## V_O–2H complex near the Al₂O₃/As-terminated GaAs(001) interface, interface 1 (upper GaAs(001), As-terminated, against Al₂O₃) + 1.8 Å into a-Al₂O₃
HSE06 results
remark: one site in one model; the passivant doesn't stay bonded at the defect; its depth differs with its charge
net spin moment, q = +1: 1 μB
maximum on-site spin moment from Hirshfeld partitioning, on Al, charge state +1: 0.22 μB

## gas-phase protolysis Pt(CH3)2Cp(OH) + H2O → Pt(CH3)Cp(OH)2 + CH4
r²SCAN-D4//ωB97X-D3(BJ) results
remark: the same calculation in ωB97M-V missed its lab check on transition metals' reaction enthalpies
ΔH_r(T = 298 K): 17.2 kJ mol⁻¹

## intermetallic CuAl₂ in I4/mcm, silver atoms randomly occupying aluminum lattice sites, Al-site fraction 9%, overall site fraction 6.2/100
GGA-PBEsol results
atomic RMSD from ideal lattice sites: 0.07 Å
maximum principal strain across cells, referenced to the volume-matched perfect crystal, with an uncertainty of up to 2 percentage points: 2.3 %

## Ta4N5 in I4/m, B trapped at a vacancy of N, the lowest of the inequivalent N sites
r²SCAN results
remark: not checked against measurements
log10 of the vacancy-to-host-atom ratio at which half of the boron is trapped at 100 °C: -50.7
log10 of the vacancy-to-host-atom ratio at which half of the boron is trapped at 400 °C: -28.0
log10 of the vacancy-to-host-atom ratio at which half of the boron is trapped at 800 °C: -17.6

## the reaction Si3H8* → SiH3SiH2SiH2* + H* on Si-terminated CoSi2(111) precovered with 6.3 CH2CHCH2 per nm², 1.12 nm² cell
harmonic transition-state theory on optB88-vdW//rev-vdW-DF2 results
remark: the same calculation in rev-vdW-DF2 missed its lab check on clean surfaces' barriers; the barrier may be too high, as the path starts above the reactants' lowest state; the surface itself rearranges; the layer rearranges into a higher form than its reference, and a lower one may exist; the search may have missed a lower arrangement of the layer; a lower path may have been missed; only an estimate, as no saddle converged
log10 of the unblocked reaction probability per gas-surface encounter at 300 °C (no blocking by the layer): -11.7

## clean arsenic-terminated silicon (001) surface, 2×1, reaction In (adatom) + As (top layer) → In (top layer) + As (adatom) (an adatom's exchange into the top layer), periodic surface cell, 2.36 nm²
rev-vdW-DF2//r²SCAN+rVV10 results
remark: not checked against measurements; a higher saddle may lie on the way
activation energy: 1.40 eV
reverse activation energy: 0.54 eV

## amorphous GaZnO_x (Ga/Zn = 1/1), Ga atom (neighbours O at 1.81, 1.81, 1.94 and 1.99 Å; nearest metal Zn at 2.95 Å), defect-free, melt-quenched sample 4
r²SCAN ΔSCF results
remark: not checked against measurements; a learned potential made the glass
Ga 2p BE shift vs. mean Ga BE of the defect-free film: 0.37 eV

## amorphous GaZnO_x (Ga/Zn = 1/2), Ga atom (bonded to 5 O; to 4 O without the defect; 2.68 Å from the defect) at interstitial H (charge -1; as a hydroxyl; nearest metals Zn at 2.5 Å, Zn at 2.6 Å, Ga at 2.7 Å, Zn at 2.7 Å and Ga at 2.7 Å)
r²SCAN results
remark: such values missed their lab check; a learned potential made the glass; metals trap two of the electrons, and in HSE06 such forms are almost never as stable as charge +1; includes a lasting rearrangement of the glass
C_Q (e²qQ/h) of ⁷¹Ga: 10.7 MHz
asymmetry η_Q of the quadrupole coupling tensor: 0.39

## Mg3 cluster adsorbed on monolayer MoTe₂, most stable configuration found, no reaction with the surface
rev-vdW-DF2 results
remark: the same calculation in r2SCAN+rVV10 missed its lab check
binding energy per atom relative to isolated adatoms (positive = bound): 0.25 eV
dissociation energy for loss of one atom as an isolated adatom: 0.50 eV
excess energy per atom relative to the bulk metal: 0.83 eV
energy released per atom on forming the adsorbed cluster from free gas-phase atoms (positive if exothermic): 0.55 eV

## Al₃O₃N in the amorphous state, one triplet O2 molecule, at one cell's bottleneck, in a ring of 5 Al and 5 O atoms, centred 1.22 Å from the nearest atom of the undisturbed glass, closest contact O to O 1.98 Å
r²SCAN+rVV10 results
remark: a learned potential made the glass; bonds of the glass change; the search can miss sites where the gas takes an electron or reacts; for the intact gas, which may also react with the glass; the gas is partly an ion, which semilocal DFT favours; some of the gas's spin passes to the glass; a lower path may be missing
hop length: 3.1 Å
largest net atomic displacement in the glass network on barrier crossing: 0.9 Å
E_m of that single hop from its higher-energy site (coarser settings): 2.02 eV
single-hop migration barrier from the deeper site (coarser settings): 2.06 eV

## perovskite cell of 8 SrTiO₃ units with 4 of its strontium atoms replaced by barium, one quasi-random cell, (111) film clamped to the lattice of SrRuO3, space group Cc
r²SCAN+rVV10 results
remark: not checked against measurements; for one orientation of the dopants
average distance from Sr to its bonded neighbors: 2.750 Å
shortest bond distance involving strontium: 2.686 Å
effective co-ordination number of strontium: 11.8
greatest distance of any Sr atom from its ideal site: 0.09 Å
average distance from Ba to its bonded neighbors: 2.800 Å
shortest bond distance involving barium: 2.746 Å

## gas-phase dissociative ionization e⁻ + Ta(NEt)F3 → Ta(NEt)F2 + F⁺ + 2 e⁻
CCSD(T)//ωB97X-D3(BJ) results
remark: not checked against measurements
thermochemical threshold at 0 K: 23.80 eV